Computed values

Formula, System, Functional, Remark, Result
amorphous SiO2 surface bearing 4.1 OH groups per nm², "reaction O-H* + Hf(MeCp)2Me(OMe) → O-Hf(MeCp)2(OMe)* + CH4 (Hf(MeCp)2Me(OMe) = methoxo(methyl)bis(methylcyclopentadienyl)hafnium) at a full inhibitor layer of bis(dimethylamino)dimethylsilane (bound by SiMe2(NMe2)2 + H* → SiC4H12N* + C2H7N; 2.1 per nm²), less one molecule per cell,, 1.45 nm² cell", rev-vdW-DF2//r²SCAN+rVV10, not checked against measurements; one patch of a glass that a learned potential made; the reference layer relaxed to a lower form; the slab has a lower form, "ETS − E(separated reactants) 0.37 eV; activation barrier relative to the adsorbed state 1.23 eV; ΔETS = ETS(with inhibitor) − ETS(without inhibitor), best site on each surface 1.09 eV; ΔEr for forming the adsorbed products from the non-interacting reactants -2.03 eV; overall energy change of reaction from isolated reactants to isolated products -1.91 eV"
amorphous phase of GeS2, "reaction Ge-S + H2O → Ge-OH + H-S of one molecule with one Ge-S bond, mean over 3 typical bonds", r²SCAN+rVV10, "barely checked against measurements; a learned potential made the glass; probably about 0.2 eV too low, to judge by coupled cluster on molecules; a higher saddle may lie on the way; at some sites a higher saddle may lie on the way", energy of the transition state with respect to the separated reactants (free molecule and glass) 0.74 eV
pristine Mo(110), "reaction Ru(tmm)(CO)3 → C7H5O3Ru* + H* (by C-H scission; Ru(tmm)(CO)3 = tricarbonyl(trimethylenemethane)ruthenium) at a full inhibitor layer of butylphosphonic acid (bound by BuPO3H2 → PC4H10O3* + ½ H2; 5.9 per nm²), 1.54 nm² cell", optB88-vdW//r²SCAN+rVV10, "not checked against measurements; from a constrained structure, not a true saddle", "ETS − E(separated reactants) 10.14 eV; activation barrier relative to the adsorbed state 10.58 eV; ΔETS = ETS(with inhibitor) − ETS(without inhibitor), best site on each surface 14.42 eV"
amorphous HfO2 surface bearing 6.7 OH groups per nm², "reaction [CHO2]* + HfCp(NMe2)3 → NMe2* + [CHO2]Hf(C5H5)(NMe2)2* (HfCp(NMe2)3 = (cyclopentadienyl)tris(dimethylamido)hafnium) at a full inhibitor layer of HCOOH (bound by HCOOH + OH* → CHO2* + H2O; 6.7 per nm²), less one molecule per cell,, 1.19 nm² cell", rev-vdW-DF2//r²SCAN+rVV10, "not checked against measurements; from a constrained structure, not a true saddle; one patch of a glass that a learned potential made; the top may be a constrained point on the way into the layer", ETS − E(separated reactants) -0.26 eV
Cu2O(100) with 5.6 bridging OH per nm² (a model of copper's native oxide), "reaction [C5H7O2]* + Ru(tmm)(CO)3 → [C5H7O2]Ru(tmm)(CO)2* + CO (Ru(tmm)(CO)3 = tricarbonyl(trimethylenemethane)ruthenium) at a full inhibitor layer of acetylacetone (enol) (bound by Hacac + OH* → C5H7O2* + H2O; 2.8 per nm²), 1.43 nm² cell", rev-vdW-DF2//r²SCAN+rVV10, not checked against measurements; an unconfirmed saddle, ETS − E(separated reactants) 1.81 eV; activation barrier relative to the adsorbed state 2.16 eV
pristine Cu(111), "reaction [C2H3O2]* + HfCp(NMe2)3 → NMe2* + [C2H3O2]Hf(C5H5)(NMe2)2* (HfCp(NMe2)3 = (cyclopentadienyl)tris(dimethylamido)hafnium) at a full inhibitor layer of acetic acid (bound by AcOH → C2H3O2* + ½ H2; 6.7 per nm²), 1.48 nm² cell", r²SCAN+rVV10, "not checked against measurements; a surface atom is drawn up, over an unknown barrier; from a constrained structure, not a true saddle", ETS − E(separated reactants) 2.17 eV; activation barrier relative to the adsorbed state 2.73 eV
"hydroxylated monoclinic ZrO2(-111), with 4.5 bridging OH per nm²", "reaction O-Zr(C5H5)(NMe2)2* + O3 → O-Zr(NMe2)2(C5H5O3)* (oxidant's insertion; following O-H* + ZrCp(NMe2)3 → O-Zr(C5H5)(NMe2)2* + HNMe2; the grafted Zr is bonded to two O of the surface), 1.33 nm² cell", rev-vdW-DF2//r²SCAN+rVV10, not checked against measurements; a higher saddle may lie on the way; one determinant describes ozone poorly, saddle-point energy relative to the separated reactants -0.02 eV; activation energy for the back reaction 0.93 eV
pristine Ru(0001), "reaction RuCpEt(CO)2 → C9H9O2Ru* + H* (by C-H scission; RuCpEt(CO)2 = dicarbonyl(cyclopentadienyl)(ethyl)ruthenium) at a full inhibitor layer of acetic acid (bound by AcOH → C2H3O2* + ½ H2; 7.6 per nm²), 1.57 nm² cell", rev-vdW-DF2//r²SCAN+rVV10, "not checked against measurements; from a constrained structure, not a true saddle; the inhibitors move aside, over an unknown barrier", "ETS − E(separated reactants) 3.46 eV; activation barrier relative to the adsorbed state 3.85 eV; ΔETS = ETS(with inhibitor) − ETS(without inhibitor), best site on each surface 5.98 eV"
"disordered RuO2 layer on Ru(0001), with 3.8 OH per nm² (a model of ruthenium's native oxide)", "reaction [C2H3O2]* + HfCl4 → Cl* + [C2H3O2]HfCl3* at a full inhibitor layer of acetic acid (bound by AcOH + OH* → C2H3O2* + H2O; 3.8 per nm²), less one molecule per cell,, 1.57 nm² cell", optB88-vdW//r²SCAN+rVV10, not checked against measurements; its electronic state is in doubt; one patch of a glass that a learned potential made; the reference layer relaxed to a lower form, ETS − E(separated reactants) -1.15 eV; activation barrier relative to the adsorbed state 0.55 eV; ΔEr for forming the adsorbed products from the non-interacting reactants -1.56 eV
amorphous Si3N4 with 4.3 NH2 and 4.3 NH per nm², "reaction N-H* + HfCl4 → N-HfCl3* + HCl at a full inhibitor layer of methanesulfonic acid (bound by MeSO3H + NH2* → CH3SO3* + NH3; 3.4 per nm²), less one molecule per cell,, 1.16 nm² cell", r²SCAN+rVV10, not checked against measurements; an unconfirmed saddle; its edge-sharing tetrahedra may be unusually reactive; one patch of a glass that a learned potential made; the slab has a lower form, "ETS − E(separated reactants) -0.04 eV; activation barrier relative to the adsorbed state 1.15 eV; ΔETS = ETS(with inhibitor) − ETS(without inhibitor), best site on each surface 1.24 eV"
amorphous Al2O3 surface bearing 7.2 OH groups per nm², "reaction O-H* + Mo(MeCp)(CO)2(NO) → O-Mo(CO)2(NO)* + MeCpH (Mo(MeCp)(CO)2(NO) = dicarbonyl(methylcyclopentadienyl)(nitrosyl)molybdenum) at a full inhibitor layer of acetic acid (bound by AcOH + OH* → C2H3O2* + H2O; 5.4 per nm²), less one molecule per cell,, 1.11 nm² cell", rev-vdW-DF2//r²SCAN+rVV10, not checked against measurements; a higher saddle may lie on the way; an unconfirmed saddle; one patch of a glass that a learned potential made; the reference layer relaxed to a lower form; the slab has a lower form, "ETS − E(separated reactants) 2.17 eV; activation barrier relative to the adsorbed state 2.94 eV; ΔETS = ETS(with inhibitor) − ETS(without inhibitor), best site on each surface 1.86 eV"
"hydrogenated amorphous silicon carbonitride (a-SiCN:H, 21 at.% H, Si46N32C26H28 cell)", "reaction Si-N + NH3 → Si-NH2 + H-N of one molecule with one Si-N bond, at one 1.86 Å bond picked as typical, with the attacked Si bonded to 2 N and 2 C, and the leaving N to 3 Si at angles of 117° and 128° to the bond", r²SCAN on r²SCAN+rVV10 geometries, "barely checked against measurements; the glass is a bond-switching model; this glass's gap and easiest reactions may be those of defects; probably about 0.2 eV too low, to judge by coupled cluster on molecules; a higher saddle may lie on the way; counted from a lower form of the glass", energy of the transition state with respect to the separated reactants (free molecule and glass) 2.84 eV
clean TiN(100), "reaction MoO2Cl2 → MoO2Cl2* (between the inhibitors) at a full inhibitor layer of butylamine (bound by BuNH2 → C4H10N* + ½ H2; 5.6 per nm²), 1.78 nm² cell", optB88-vdW//r²SCAN+rVV10, not checked against measurements; the top may be a constrained point on the way into the layer, ETS − E(separated reactants) -0.14 eV; activation barrier relative to the adsorbed state 0.57 eV
otherwise H-covered Si(001)-2×1 with rebonded SB steps, "reaction Si2H6(g) → Si2H5* + H* (dissociative adsorption) at the two atoms of the upper terrace's last dimer (bare Si and bare Si), 4.73 nm² cell", HSE06-D3(BJ)//r²SCAN+rVV10 with a ωB97M-V cluster correction, r2SCAN+rVV10 missed its lab check on barriers; a bare dimer is flat rather than buckled in some state, saddle-point energy relative to the separated reactants -0.27 eV; activation energy for the back reaction 2.25 eV
pristine W(110), "reaction [C5H14NSi]* + Zr(NMe2)4 → NMe2* + [C5H14NSi]Zr(NMe2)3* (Zr(NMe2)4 = tetrakis(dimethylamido)zirconium) at a full inhibitor layer of (dimethylamino)trimethylsilane (bound by SiMe3(NMe2) → SiC5H14N* + ½ H2; 2.0 per nm²), 1.48 nm² cell", r²SCAN+rVV10, not checked against measurements, ETS − E(separated reactants) 1.40 eV; activation barrier relative to the adsorbed state 2.10 eV; ΔEr for forming the adsorbed products from the non-interacting reactants 0.15 eV
hydrogenated amorphous silicon carbonitride (SiCN:H) with 39% H (modelled as Si36N22C28H54), "reaction Si-H + H2 → Si-H + H2 of one molecule with one Si-H bond, at one 1.46 Å bond picked for a low product, with the attacked Si bonded to 1 H and 3 N, and the leaving H to 1 Si", rev-vdW-DF2 on r²SCAN+rVV10 geometries, "barely checked against measurements; the glass is a bond-switching model; other bonds change too; probably about 0.2 eV too low, to judge by coupled cluster on molecules", energy of the transition state with respect to the separated reactants (free molecule and glass) 2.95 eV; E_act with respect to the molecule's most favorable state next to the bond 2.96 eV